DFT results

| Compound | Symmetry | Case | Functional | Remark | Result | lab value |
|---|---|---|---|---|---|---|
| double perovskite LiLa₂RuO₆ | - | -2.4% biaxial strain in the (001) plane | DFT (PBEsol) | - | photon energy at which the absorption coefficient reaches 10 μm⁻¹ 1.879 eV; R at 589 nm 32.71 %; real refractive index (589 nm) 3.255; imaginary refractive index (589 nm) 1.115; real refractive index (193 nm) 2.329; imaginary refractive index (193 nm) 1.418 | - |
| LiAgAl2Sn2Se8 | Imm2 | +0.5% uniaxial strain along [001] | evGW0@PBEsol | - | photon energy at which the absorption coefficient reaches 10 μm⁻¹ 2.719 eV; R at 589 nm 24.46 %; real refractive index (589 nm) 2.909; imaginary refractive index (589 nm) 0.353; real refractive index (193 nm) 2.126; imaginary refractive index (193 nm) 2.324 | - |
| triclinic Hg1 S6 Zn5 | P1, no. 1 | - | DFT (PBEsol) | - | photon energy at which the absorption coefficient reaches 10 μm⁻¹ 2.547 eV; R at 589 nm 30.18 %; real refractive index (589 nm) 3.428; imaginary refractive index (589 nm) 0.173; real refractive index (193 nm) 1.973; imaginary refractive index (193 nm) 2.273 | - |
| rhombohedral Ag3 As1 K3 Sb1 | R3m, no. 160 | - | DFT-LDA | - | photon energy at which the absorption coefficient reaches 10 μm⁻¹ 1.636 eV; R at 589 nm 44.73 %; real refractive index (589 nm) 4.395; imaginary refractive index (589 nm) 1.644; real refractive index (193 nm) 1.107; imaginary refractive index (193 nm) 1.293 | - |
| Lu2S3 | R-3m | - | MGGAC | - | photon energy at which the absorption coefficient reaches 10 μm⁻¹ 3.596 eV; R at 589 nm 17.56 %; real refractive index (589 nm) 2.443; imaginary refractive index (589 nm) 0.000; real refractive index (193 nm) 2.104; imaginary refractive index (193 nm) 1.344 | - |
| rhombohedral Br6 Ca2 K1 Tl1 | R3, no. 146 | on the lattice of KTlPb2Br6 | DFT (PBEsol) | - | photon energy at which the absorption coefficient reaches 10 μm⁻¹ 4.403 eV; R at 589 nm 10.42 %; real refractive index (589 nm) 1.954; imaginary refractive index (589 nm) 0.000; real refractive index (193 nm) 1.624; imaginary refractive index (193 nm) 1.075 | - |
| monoclinic I1 Na1 O2 | C2/c, no. 15 | - | r2SCAN meta-GGA | - | photon energy at which the absorption coefficient reaches 10 μm⁻¹ 2.706 eV; R at 589 nm 18.64 %; real refractive index (589 nm) 2.494; imaginary refractive index (589 nm) 0.231; real refractive index (193 nm) 1.861; imaginary refractive index (193 nm) 0.819 | - |
| La6IrO12 | R-3 | - | HSE06 hybrid DFT | doubtful: the run may have ended in a false, metastable or unconverged electronic or spin state | photon energy at which the absorption coefficient reaches 10 μm⁻¹ 1.614 eV; R at 589 nm 19.76 %; real refractive index (589 nm) 1.961; imaginary refractive index (589 nm) 1.004; real refractive index (193 nm) 2.443; imaginary refractive index (193 nm) 0.921 | - |
| monoclinic Hg2 Pb1 S3 | Cc, no. 9 | on the lattice of CdHg2S3 | HSE06 hybrid DFT | - | photon energy at which the absorption coefficient reaches 10 μm⁻¹ 2.660 eV; R at 589 nm 27.25 %; real refractive index (589 nm) 3.184; imaginary refractive index (589 nm) 0.003; real refractive index (193 nm) 1.597; imaginary refractive index (193 nm) 2.043 | - |
| cubic Ba1 Hg1 K1 Sb1 | P-43m, no. 215 | - | r2SCAN meta-GGA | - | photon energy at which the absorption coefficient reaches 10 μm⁻¹ 1.356 eV; R at 589 nm 51.84 %; real refractive index (589 nm) 3.896; real refractive index (193 nm) 1.224; imaginary refractive index (193 nm) 1.749 | - |
| tetragonal Be1 Mn1 Te2 | I-42d, no. 122 | - | r2SCAN meta-GGA | - | photon energy at which the absorption coefficient reaches 10 μm⁻¹ 2.635 eV; R at 589 nm 26.13 %; real refractive index (589 nm) 3.092; imaginary refractive index (589 nm) 0.001; real refractive index (193 nm) 2.003; imaginary refractive index (193 nm) 2.381 | - |
| monoclinic Cd2 Mg6 S9 Te3 Zn4 | Pm, no. 6 | - | r2SCAN meta-GGA | - | photon energy at which the absorption coefficient reaches 10 μm⁻¹ 3.592 eV; R at 589 nm 17.81 %; real refractive index (589 nm) 2.459; imaginary refractive index (589 nm) 0.045; real refractive index (193 nm) 2.346; imaginary refractive index (193 nm) 1.803 | - |
| rhombohedral F6 Hg1 Pt1 | R-3, no. 148 | - | r2SCAN meta-GGA | - | photon energy at which the absorption coefficient reaches 10 μm⁻¹ 2.894 eV; R at 589 nm 10.97 %; real refractive index (589 nm) 1.991; imaginary refractive index (589 nm) 0.000; real refractive index (193 nm) 1.901; imaginary refractive index (193 nm) 1.115 | - |
| trigonal O6 Sr1 Te1 Zr1 | P312, no. 149 | at 9 GPa | DFT (PBEsol) | - | photon energy at which the absorption coefficient reaches 10 μm⁻¹ 4.092 eV; R at 589 nm 12.53 %; real refractive index (589 nm) 2.096; imaginary refractive index (589 nm) 0.000; real refractive index (193 nm) 2.291; imaginary refractive index (193 nm) 0.661 | - |
| hexagonal Ca1 Ge1 Mg1 | P-62m, no. 189 | +1.6% uniaxial strain along [0001] | PBE0 | doubtful: the run may have ended in a false, metastable or unconverged electronic or spin state | photon energy at which the absorption coefficient reaches 10 μm⁻¹ 1.779 eV; R at 589 nm 59.10 %; real refractive index (589 nm) 6.137; imaginary refractive index (589 nm) 3.013; real refractive index (193 nm) 1.000; imaginary refractive index (193 nm) 1.950 | - |
| Rb2CdGeSe4 | I-4 | on the lattice of K2CdGeSe4 | GW (G0W0@r2SCAN) | - | photon energy at which the absorption coefficient reaches 10 μm⁻¹ 3.766 eV; R at 589 nm 15.21 %; real refractive index (589 nm) 2.279; imaginary refractive index (589 nm) 0.000; real refractive index (193 nm) 2.255; imaginary refractive index (193 nm) 1.133 | - |
| chalcopyrite-type CuPN₂ | - | - | r2SCAN+D3(BJ) | - | photon energy at which the absorption coefficient reaches 10 μm⁻¹ 3.521 eV; R at 589 nm 18.79 %; real refractive index (589 nm) 2.530; imaginary refractive index (589 nm) 0.000; real refractive index (193 nm) 2.205; imaginary refractive index (193 nm) 0.997 | - |
| orthorhombic Cu2 Si1 Te4 Zn1 | Ama2, no. 40 | - | r2SCAN meta-GGA | - | photon energy at which the absorption coefficient reaches 10 μm⁻¹ 1.389 eV; R at 589 nm 33.39 %; real refractive index (589 nm) 3.560; imaginary refractive index (589 nm) 0.765; real refractive index (193 nm) 1.730; imaginary refractive index (193 nm) 2.237 | - |
| monoclinic AuCl₃ (gold trichloride) | P2₁/c, no. 14 | +2.25% biaxial strain in the (001) plane, other dimensions held | rev-vdW-DF2 | - | photon energy at which the absorption coefficient reaches 10 μm⁻¹ 1.559 eV; R at 589 nm 24.22 %; real refractive index (589 nm) 2.085; imaginary refractive index (589 nm) 1.220; real refractive index (193 nm) 2.013; imaginary refractive index (193 nm) 0.211 | - |
| hexagonal MoTe₂ (molybdenum ditelluride) | P-6m2, no. 187 | at 2 GPa | HSE06 hybrid DFT | - | photon energy at which the absorption coefficient reaches 10 μm⁻¹ 1.684 eV; R at 589 nm 46.71 %; imaginary refractive index (589 nm) 1.486; real refractive index (193 nm) 1.202; imaginary refractive index (193 nm) 2.036 | MoTe2 (2H, P63/mmc): refractive index = 4.9 (single crystal, in the basal plane, 77 K, long-wavelength limit, n-type) |
| monoclinic Na2 Se5 | C2/m, no. 12 | +1.5% shear strain between [001] and [010] | DFT (PBEsol) | - | photon energy at which the absorption coefficient reaches 10 μm⁻¹ 0.848 eV; R at 589 nm 48.65 %; real refractive index (589 nm) 3.860; imaginary refractive index (589 nm) 2.540; real refractive index (193 nm) 1.508; imaginary refractive index (193 nm) 1.426 | - |
| SrCa2TeN4 | Pmn21 | - | r2SCANh | - | photon energy at which the absorption coefficient reaches 10 μm⁻¹ 4.048 eV; R at 589 nm 14.16 %; real refractive index (589 nm) 2.207; imaginary refractive index (589 nm) 0.000; real refractive index (193 nm) 2.348; imaginary refractive index (193 nm) 1.198 | - |
| trigonal Ac1 Li2 Na1 P2 | P-3m1, no. 164 | - | WC | - | photon energy at which the absorption coefficient reaches 10 μm⁻¹ 1.436 eV; R at 589 nm 37.51 %; real refractive index (589 nm) 3.661; imaginary refractive index (589 nm) 1.307; real refractive index (193 nm) 1.054; imaginary refractive index (193 nm) 2.258 | - |
| orthorhombic SeO₂ (selenium(IV) oxide) | Pmc2₁, no. 26 | -1.5% biaxial strain in the (100) plane | TASK | - | photon energy at which the absorption coefficient reaches 10 μm⁻¹ 5.111 eV; R at 589 nm 10.54 %; real refractive index (589 nm) 1.961; imaginary refractive index (589 nm) 0.000; real refractive index (193 nm) 2.231; imaginary refractive index (193 nm) 1.082 | unstrained SeO2 (P42/mbc): refractive index = 1.76 (at 589 nm) |